Calculated properties

With DFT-PBEsol, we obtain for a (001)-oriented rutile vanadium(IV) oxide surface (7.1 Å thick) a net magnetic moment of 0.2 μB per atom.
With LDA (VWN), we obtain for monoclinic TiVTe4 (space group P2/m) a net magnetic moment of 0.1 μB per atom.
Calculations on orthorhombic RhCoNiAl3 (space group Immm) with DFT-PBEsol yield a net magnetic moment of 0.1 μB per atom.
With DFT-PBE, we obtain for a (001)-oriented cubic manganous sulfide surface (space group Fm-3m) (14.9 Å thick) (remark: not the ground state) a net magnetic moment of 2.1 μB per atom.
With rev-vdW-DF2, we obtain for a sheet of monoclinic manganese selenophosphate (space group C2/m) (1 monolayer) a net magnetic moment of 0.9 μB per atom.
Calculations on a (110)-oriented L10 CoPt surface (9.4 Å thick) with DFT-PBE yield a net magnetic moment of 1.2 μB per atom.
With DFT (r2SCAN), we obtain for a (10-10) film of manganese monoantimonide (thickness ~10 Å, Bi replacing the outermost Sb atoms) a net magnetic moment of 1.8 μB per atom.
With PW91, we obtain for the (11-20) surface of Fe2Ni2AsP (space group R-3m) (3.7 Å film) a net magnetic moment of 0.7 μB per atom.
Calculations on Co (space group Fm-3m) with DFT-PBE yield a net magnetic moment of 1.6 μB per atom. Experimentally, it has a saturation moment per atom of 1.7 μB (fcc, approximate value).
With DFT-PBEsol, we obtain for monoclinic FeCo2Pd3 (space group Cm) a net magnetic moment of 1.3 μB per atom.
With DFT-PBEsol, we obtain for orthorhombic Fe2SeTe (space group Pmmn) a net magnetic moment of 0.8 μB per atom.
Calculations on a (100) film of FeCo2Ni2 (around 11 Å in thickness, indices relative to the ordered structure's axes, outermost Co exchanged for Mn) with DFT-PBEsol yield a net magnetic moment of 1.7 μB per atom.
With DFT-PBE, we obtain for a sheet of orthorhombic CrNbSe4 (space group Pmn21) (1 monolayer) a net magnetic moment of 0.4 μB per atom.
Calculations on a (110) film of GeNiSi (about 8 Å thick, with Fe for the outermost Si) with DFT-PBE yield a net magnetic moment of 0.5 μB per atom.
With PW91, we obtain for a (100)-oriented tetragonal Co2Cu surface (space group I4/mmm) (6.4 Å thick) a net magnetic moment of 1.2 μB per atom.
With DFT-PBEsol, we obtain for a (110) film of elemental iron (thickness ~11 Å, Pd replacing the outermost Fe atoms) (remark: doubtful) a net magnetic moment of 0.7 μB per atom.
With DFT-PBE, we obtain for RuCoNi2PtAl5 (space group Amm2) a net magnetic moment of 0.1 μB per atom.
Calculations on the (111) surface of L12 Ni3Fe (space group Pm-3m) (4.0 Å film) with DFT-PBE yield a net magnetic moment of 1.2 μB per atom.
Calculations on monoclinic Ni2Au (space group C2/m) with DFT-PBEsol yield a net magnetic moment of 0.4 μB per atom.
Calculations on GdBi2O4Cl (space group P4/mmm) with DFT-PBEsol yield a net magnetic moment of 0.9 μB per atom.
Calculations on a (0001)-oriented ilmenite nickel titanium trioxide surface (space group R-3) (13.8 Å thick) with DFT-PBE yield a net magnetic moment of 0.4 μB per atom.
With DFT-PBEsol, we obtain for a (11-20)-oriented hexagonal CoCu surface (space group P-6m2) (6.1 Å thick) a net magnetic moment of 0.9 μB per atom.
Calculations on orthorhombic CrGeTe2 (space group Pnnm) with DFT-PBE yield a net magnetic moment of 1.0 μB per atom.
With DFT-PBE, we obtain for FeCo3PtNi3 (space group P4mm) a net magnetic moment of 1.3 μB per atom.